Calculated properties

Calculations on NbMoW₁₂Al₂ in C2/m with PET-MAD-S 1.6 (machine-learned potential) yield a volume of 15.9 Å³/atom.